Simulation summary

r2SCAN+SOC gives monoclinic La3YSc2Se3S3 in Cm a theoretical bandgap energy of 0.00 eV. WC predicts that tetragonal NbRh3Cd2 in P4/mmm has a theoretical bandgap energy of 0.00 eV. evGW@r2SCAN gives tetragonal NaBe4As3 in P4/mmm a theoretical bandgap energy of 0.98 eV. HSE06 hybrid DFT predicts that tetragonal Mo2RuAl in P4mm (same cell size and shape as Mo2RuCu) has a theoretical bandgap energy of 0.00 eV. WC gives rhombohedral Ba3P2S8 (barium orthothiophosphate) in R-3m a theoretical bandgap energy of 1.60 eV. HSE06 hybrid DFT gives GaSc2In3N6 in P3m1 a theoretical bandgap energy of 2.56 eV. r2SCAN meta-GGA gives rhombohedral BaAgAl2 in R-3m a theoretical bandgap energy of 0.00 eV. HSE06 hybrid DFT predicts that ZnCu2 in Fd-3m has a theoretical bandgap energy of 0.00 eV. HSE06 hybrid DFT gives YInCu2Te4 in P2/m a theoretical bandgap energy of 0.58 eV. r2SCAN meta-GGA predicts that orthorhombic ordered Sn0.5Ge0.25Si0.25 in Fmm2 ((100) plane strained biaxially by -1.5%, remaining dimensions unchanged) has a theoretical bandgap energy of 0.00 eV. DFT (PBEsol) gives hexagonal CrSnO2 in P63/mmc (under biaxial strain of +0.75% in the (11-20) plane) a theoretical bandgap energy of 0.00 eV. HSE06 hybrid DFT predicts that hexagonal Ta4AuC2As in P-6m2 has a theoretical bandgap energy of 0.00 eV. DD-RSH-CAM gives trigonal YAlN2 in P3m1 (under biaxial strain of -1% in the (10-10) plane) a theoretical bandgap energy of 3.17 eV. r2SCAN+D3(BJ) gives TiRe3S6Te2 in P3m1 a theoretical bandgap energy of 0.00 eV. HSE06 hybrid DFT gives MnFe2Al3 in P4/mmm (remark: doubtful: it relaxed to a cell whose proportions differ from the given one's by over 8%) a theoretical bandgap energy of 0.00 eV. HSEsol gives Ti2HfRh3 in P4/mmm (on the lattice of Ti2NbRh3) a theoretical bandgap energy of 0.00 eV.